Calculated properties

Y$_5$Mg$_8$Cu$_5$ [#51] was studied in r²SCAN, where its stiffness matrix element C$_{11}$ equals 83.6 GPa, its stiffness matrix element C$_{12}$ equals 51.8 GPa, its stiffness matrix element C$_{13}$ equals 36.9 GPa, its stiffness matrix element C$_{22}$ equals 73.8 GPa, its stiffness matrix element C$_{23}$ equals 50.2 GPa and its stiffness matrix element C$_{33}$ equals 85.5 GPa.

Within r²SCAN, Sr2Mo3As3 [P-6m2] is found to have a Mo 4d electron count per atom (filled states) of 5.2, a centroid of the occupied Mo 4d PDOS (E$_F$ = 0) of -2.85 eV, an As 4s electron count per atom (filled states) of 1.7, a centroid of the occupied As 4s PDOS (E$_F$ = 0) of -11.26 eV, an As 4p electron count per atom (filled states) of 4.2 and a centroid of the occupied As 4p PDOS (E$_F$ = 0) of -3.12 eV.

Within r²SCAN, Mg3In4Bi [C2/m] is found to have an optical absorption per unit volume of a small spherical particle in water between 400 and 700 nm of 6.2 μm²/μm³ and an optical absorption per unit volume of a small spherical particle in water between 700 and 1350 nm of 1.6 μm²/μm³.

LiBa$_2$GeH [#11] was studied in r2SCAN+rVV10, where its electron band mass equals 0.62 mₑ.

Within r²SCAN, BaNi$_6$Al$_{12}$ [#166] is found to have a R(450 nm) of 55 %, a R(550 nm) of 59 %, a R(633 nm) of 61 % and a R(650 nm) of 61 %.

Within r2SCAN+rVV10, Rb$_2$Mg$_2$InCl$_7$ [#139] is found to have an average volume per atom of 26 Å3/atom.

Within r²SCAN, Mg$_2$AgSn [#11] is found to have a V$_{zz}$(Ag) of 4.60 ×10²¹ V/m², a η$_Q$(Ag) of 0.05, a V$_{zz}$(Sn) of 12.0 ×10²¹ V/m² and a η$_Q$(Sn) of 0.43.

Within r²SCAN, ordered Hf$_{0.5}$Ti$_{1.5}$Cu [#99] is found to have a 5d-projected local density of states at the Fermi level per eV per hafnium atom of 0.34, a 3d-projected local density of states at the Fermi level per eV per titanium atom of 0.44 and a 3d-projected local density of states at the Fermi level per eV per copper atom of 0.058.